DFT results

r2SCAN+rVV10 run on CuC10N4H4S4Cl2 (P-1, no. 2) finished: electrons per atom (filled shells, H 1s) = 0.6, band centre from the valence band top (filled shells, H 1s) = -7.05 eV, electrons per atom (filled shells, S 3p) = 3.7, band centre from the valence band top (filled shells, S 3p) = -4.69 eV, electrons per atom (filled shells, Cl 3p) = 5.6, band centre from the valence band top (filled shells, Cl 3p) = -2.93 eV
r2SCAN+rVV10 run on C14H10Cl2N2 (P2_1/c, no. 14) finished: electrons per atom (filled shells, Cl 3p) = 5.1, band centre from the valence band top (filled shells, Cl 3p) = -3.59 eV